{"formula": "wurtzite-type Zn0.67Mg0.33O substituted with lithium on 8.33% of the cation sites and compensating oxygen vacancies on 4.17% of the oxygen sites", "case": "unstressed, one Zn28Mg16Li4O46 SQS, +P to −P along the lowest unconstrained path located, 48 f.u. switched", "xc": "r2SCAN", "remark": "not checked against measurements", "ferroelectric switching barrier [meV per formula unit]": 43.4}
{"formula": "otherwise H-terminated Si(110)", "case": "reaction PH2* + H* → PH* + H2(g) (elimination from an adsorbed fragment; the group's H leaves with the other site's H) at two bonded surface atoms (Ge-PH2 and Ge-H), 1.25 nm² supercell", "xc": "rev-vdW-DF2//r2SCAN+rVV10", "remark": "not checked against measurements", "reaction energy to the separated products, at the best site found [eV]": 1.40}
{"formula": "AlN(10-10), with one NH2 on each top Al and one H on each top N", "case": "band of the Al-N stretch of NH2 bonded to Al (the higher in wavenumber of 2 such; one mode per cell) at the reacting site before the step N-H* + HfCl4 → N-HfCl3* + HCl, 0.9 nm² cell", "xc": "r2SCAN+rVV10", "remark": "not checked against measurements; less sure, as it couples to atoms that were held", "IR intensity per cell from the dynamic dipole normal to the surface [km/mol]": 130}
{"formula": "4H-SiC", "case": "vanadium-on-Si substitution neighboring a missing C atom, 4H polytype, charge -2, spin 1/2, on the hexagonal site of C and the quasi-cubic site of Si, about Cs symmetry, nucleus: Si with 4 C at 1.84 to 1.92 Å, 3.26 Å from the atom with the most spin, mean of 2 alike", "xc": "PBEsol on HSE06 geometries", "remark": "the isotropic part lacks core polarization", "²⁹Si a_iso [MHz]": -22.4, "²⁹Si anisotropic HFCC A_aniso (A∥ = A_iso + 2A_aniso) [MHz]": -0.78}